DFT results

[PBEsol] ordered Ru2Ge0.5Si0.5 in P-6m2, hexagonal: net magnetic moment = 0.21 μB per atom
[PBEsol] KZnLaH6 in P3m1, trigonal, sheared by +1.5% between the [0001] and [1-100] axes: energy relative to the unstrained cell = 0.291 meV/atom, shear stress = 0.566 GPa